a C dangling bond (backed by three Si, a C adatom over a second-layer C) near the interface of SiO2 on the polar faces of 4H-SiC, 0.4 Å into the amorphous SiO2 from interface 1, the Si face, (0001), of 4H-SiC against SiO2 / HSE06 (remark: one site in one model; this method missed its lab check) / isotropic C-13 HFC of the atom with the most spin, q = 0: 221.0 MHz